{"formula": "CuMoO₆Te", "sg": "P-42₁m", "xc": "r2SCAN+U+rVV10", "magnetic moment on the copper atom [μ_B]": 0.76}
{"formula": "La₂MgN", "sg": "R3m", "xc": "r2SCAN+rVV10", "magnetic moment on the magnesium atom [μ_B]": 0.05}
{"formula": "B₆Ta₂V", "sg": "P6/mmm", "xc": "DFT-r2SCAN", "magnetic moment on the vanadium atom [μ_B]": 1.11}
{"formula": "FeMnSiTi", "sg": "F-43m", "xc": "DFT-r2SCAN", "magnetic moment on the titanium atom [μ_B]": -0.27, "magnetic moment on the manganese atom [μ_B]": 0.83, "magnetic moment on the iron atom [μ_B]": 0.53, "magnetic moment on the silicon atom [μ_B]": -0.03}